Compound, Case, Functional, Remark, "Infrared intensity (per cell, field normal to the surface) [km/mol]"
adsorbate-free W(110), "band of the antisymmetric deformation of CH3 bonded to N (the higher in wavenumber of 2 such; 2 modes per cell) at the reacting site after the step SiMe3(NMe2) → SiMe3* + NMe2*, 1.1 nm² supercell", DFT (PBEsol), not checked against measurements; the product may have lower forms, 3.3